A neutral Ga vacancy defect (site 2 of 8) in Ga8N3P3Sb2 [Pm, monoclinic] (32-atom supercell, elemental reference states) was studied in HSE06 (remark: doubtful: it includes the strain energy of another functional's geometry), where its E_form equals 2.48 eV.
A neutral Pt vacancy in ScPtPdZn [I-4m2] (32-atom cell) was studied in OFR2, where its average DOS within approximately ±0.4 eV of the Fermi level equals 0.429 states/eV per atom.
ordered Ge0.6875Si0.3125 [P3m1, trigonal] was studied in GFN1-xTB (tight binding), where its calculated HOMO-LUMO gap equals 0.154 eV.
Within r²SCAN, TlCl3 [C2/m, monoclinic] (remark: doubtful: it includes the strain energy of another functional's geometry) is found to have a ΔHf of -0.89 eV/atom. Measurements on TlCl3 (C2/m) find a formation enthalpy of -315 kJ/mol, or -0.816 eV/atom (YCl3 type).
a Hf2RuSi2(010) slab [C2/m, monoclinic] (6.0 Å slab) was studied in r²SCAN, where its ⟨dNN⟩ equals 2.491 Å, its height difference between the highest and lowest nuclei in the film equals 4.243 Å and its min. internuclear distance equals 2.281 Å.
A sheet of Bi2PoSe2 [R3m] (2 layers) was studied in TASK, where its directionally averaged hole effective mass (harmonic mean) equals 0.788 mₑ.
A neutral N vacancy defect (next to 4 Ga) in Ga5AlN6 [C222, orthorhombic] (24-atom supercell, elemental reference states) was studied in SevenNet-0 (machine-learned potential), where its E_form equals 4.17 eV.
Ge replacing B in Sr3B2O6 [R-3c, rhombohedral] (1 of 8 replaced) was studied in HSE06, where its calculated maximum gap around the Fermi energy equals 2.271 eV, its calculated HOMO-LUMO gap equals 2.063 eV, its total magnetization of the cell equals 1 Bohr magnetons and its largest local spin magnetic moment μ_spin equals 0.116 Bohr magnetons.
Within rev-vdW-DF2, a sheet of HfW2O8 [P-3m1] (1 layer) is found to have a CBM depth below vacuum of 5.30 eV.
Y2PdCu3Ga4 [P-4m2, tetragonal] was studied in r²SCAN-L, where its average DOS within approximately ±0.4 eV of the Fermi level equals 0.486 states/eV per atom.
Within HSE06, As replacing Te (site 1 of 3) in ordered Sc2S0.5Te2.5 [P-1, triclinic] (1 of 15 replaced) (remark: doubtful: it includes the strain energy of another functional's geometry) is found to have an energy of substitution of 0.92 eV.
Within GGA-PBEsol, a neutral Ga-on-P antisite (site 3 of 6) in In2Ga2P3As [Pm] (32-atom cell) (remark: doubtful) is found to have a total magnetization of the cell of 0.099 Bohr magnetons.
Within r²SCAN, the (001) surface of EuMoO4 [I41/a] (11.5 Å film) is found to have a surface energy γ of 0.59 J m⁻².
a TaNb2Ru5(100) slab [Pbam, orthorhombic] (8.1 Å slab) was studied in GGA-PBEsol, where its average DOS within approximately ±0.2 eV of the Fermi level equals 0.880 states/eV per atom.
a CrSnO4(100) slab [I-4m2, tetragonal] (7.6 Å slab) was studied in r²SCAN+rVV10, where its CBM depth below vacuum equals 5.27 eV.
Within SG4, Mg3Y4Ru2 [P2/m, monoclinic] is found to have an average DOS within approximately ±0.2 eV of the Fermi level of 0.793 states/eV per atom.
Within HSE06, Br replacing S in Zr3S [Cmcm, orthorhombic] (1 of 6 replaced) is found to have an average DOS within approximately ±0.4 eV of the Fermi level of 0.504 states/eV per atom.
A neutral native Y interstitial in MgY2S3 [P-3m1, trigonal] (24-atom supercell, elemental reference states) was studied in LDA (remark: doubtful: it includes the strain energy of another functional's geometry), where its E_form equals 3.40 eV.
A sheet of Pb2Bi2S5 [P-3m1] (2 layers) was studied in v2-sregTM, where its CBM depth below vacuum equals 5.25 eV.
Ca replacing Ag in delafossite AgInO2 [R-3m, rhombohedral] (1 of 7 replaced) was studied in LDA (remark: doubtful: it includes the strain energy of another functional's geometry), where its energy of substitution equals -3.71 eV.
Cd replacing Bi in Bi2O2Se [I4/mmm, tetragonal] (1 of 10 replaced) was studied in PBEsol+D3 (remark: doubtful: it includes the strain energy of another functional's geometry), where its energy of substitution equals 1.06 eV.
Within PBEsol+D3(BJ), SnGe4 [I41/a] is found to have an average DOS within approximately ±0.2 eV of the Fermi level of 0.022 states/eV per atom.
Mo substituting for V in VSe [Cmcm] (1 in 16) was studied in GGA-PBEsol, where its energy of substitution equals 1.41 eV.
Neutral antisite La on the Rh sublattice in La2Rh3Ge [R-3m, rhombohedral] (24 atoms/cell) was studied in r²SCAN+SOC, where its average DOS within approximately ±0.4 eV of the Fermi level equals 0.547 states/eV per atom.
Within GGA-PBEsol, V substituting for Ta in TaNi3 [P63/mmc] (1 in 6) is found to have an average DOS within approximately ±0.4 eV of the Fermi level of 0.605 states/eV per atom.
Within r²SCAN, a PtCu2(001) slab [I41/amd, tetragonal] (22.3 Å slab) is found to have a ⟨dNN⟩ of 2.588 Å, a height difference between the highest and lowest nuclei in the film of 20.43 Å and a min. internuclear distance of 2.569 Å.
a Li2CaBr4(110) slab [C2/m, monoclinic] (12.1 Å slab) was studied in GGA-PBEsol, where its ionization potential equals 7.03 eV.
a Cu2CdSiS2Se2(110) slab [Fmm2, orthorhombic] (11.1 Å slab) was studied in GGA-PBEsol, where its surface energy γ equals 0.62 J m⁻².
Cu6Hf2ZrAs6 [P-31m, trigonal] was studied in HSE06 (remark: doubtful: it includes the strain energy of another functional's geometry), where its mixing energy relative to Cu2HfAs2 and Cu2ZrAs2 in the P-3m1 structure equals 0.515 meV per atom.
Within rVV10, a sheet of AgNCO [P21/m] (2 layers) is found to have a cleavage energy of 0.65 J m⁻².
A neutral native Ca interstitial in Ca2CoPt3Si4 [P-4m2, tetragonal] (30 atoms/cell) was studied in LDA (remark: doubtful), where its total magnetization of the cell equals 0.003 Bohr magnetons.
a LaZnGa3(001) slab [P21/m, monoclinic] (5.7 Å slab) was studied in GGA-PBEsol, where its average DOS within approximately ±0.2 eV of the Fermi level equals 0.369 states/eV per atom.